Simulation summary

* rutile TiO2 with 1 Al for Ti and 1 Ta for Ti in 8 formula units, lowest arrangement found, (101) film clamped to the lattice of RuO2, space group P1: r²SCAN+rVV10 (remark: not checked against measurements; for one orientation of the dopants) O contribution to the valence band maximum 0.98, fraction of Ti character at the bottom of the conduction band 0.89, fraction of O character at the bottom of the conduction band 0.06, fraction of Ta character at the bottom of the conduction band 0.05